DFT results

DFT (r2SCAN) run on hexagonal InN [P6_3mc], threading dislocation of pure edge character (Burgers vector a), b = (1/3)⟨11-20⟩, u = [0001], gliding on (1-100), lowest-energy core of those found, periodic array of dipoles, d_core–core = 19 Å (remark: not checked against measurements) finished: shortest In–N bond in the dislocation core = 2.09 Å, longest In–N bond length in the core = 2.35 Å, homonuclear In-In bond length at the core = 2.58 Å, homonuclear N-N bond length at the core = 1.44 Å